Calculated properties

| compound | symmetry | case | method | remark | result |
|---|---|---|---|---|---|
| rhombohedral ordered Sc0.5In0.5N | No. 166 | -2.25% strain along [0001], no Poisson relaxation | DFT (PBEsol) | - | frequency of the lowest Γ-point optical mode (negative values denote imaginary frequencies) 146.7 cm^-1; mean clamped-ion dielectric constant 8.994 |
| orthorhombic ordered AgI0.5Br0.5 | No. 74 | - | GFN1-xTB (tight binding) | - | ΔE relative to the P4/nmm configuration -8.346 meV/atom |
| rhombohedral Bi2FeAlO6 | No. 148 | under biaxial strain of +2% in the (0001) plane | DFT (PBE) | doubtful | average electron effective mass 3.57 m_e |
| monoclinic Na3Ag2Cl5 | No. 12 | +1.5% uniaxial deformation along [001] | DFT (PBE) | - | maximum distance from Ag to its first-shell neighbors 2.820 Å; average Poisson strain -0.517 % |
| rhombohedral Sc2AlBiO6 | No. 146 | - | DFT (PBEsol) | - | computed min. direct gap 2.546 eV |
| beta-BiI | - | - | DFT-LDA | - | m_h* (harmonic average over directions) 0.709 m_e |
| BaSb2 | Pa-3 | - | PET-OMat-S (machine-learned potential) | - | formation energy per atom -0.24 eV/atom |
| tetragonal KBiF6 | No. 132 | - | SevenNet-l3i5 (machine-learned potential) | - | C11 24.78 GPa; C12 17.63 GPa; C13 14.55 GPa; C33 24.45 GPa; C44 -0.11 GPa |
| monoclinic GeBiSbSe4 | No. 8 | - | optB88-vdW | - | atomic volume 27.7 Å3/atom |
| orthorhombic TaMoN2 | No. 25 | - | r2SCAN meta-GGA | doubtful: it includes the strain energy of another functional's geometry | formation energy per atom -0.90 eV/atom |
| InFeNiO4 | R3m | - | MACE-MPA-0 (machine-learned potential) | - | frequency of the lowest Γ-point optical mode (negative values denote imaginary frequencies) 92.54 cm^-1 |
| LiC | Immm | +3% uniaxial strain along [001], other dimensions held | DFT (PBE) | - | elastic strain energy 1.997 meV/atom; uniaxial stress (tension positive) 2.470 GPa |